Calculated properties

When MgIn2GeN4 (I-42m) is calculated with DFT-PBEsol, the frequency of the lowest Γ-point optical mode (negative values denote imaginary frequencies) is 138.1 cm^-1.